{"formula": "LaPd2 intermetallic", "sg": "Fd-3m", "xc": "DFT-PBEsol", "lowest optical phonon at the zone centre (negative if imaginary) [cm⁻¹]": 45.83}
{"formula": "D022 VNi3", "sg": "I4/mmm", "case": "+3.38% shear strain between [100] and [001]", "xc": "DFT-HSE06", "lowest optical phonon at the zone centre (negative if imaginary) [cm⁻¹]": 194.9}